First-principles data

Formula  Symmetry  Method  Remark  Heat of formation [eV/atom]
CrAs₂  Cmc2₁, no. 36  hybrid DFT (HSE06)  doubtful: it includes the strain energy of another functional's geometry  0.18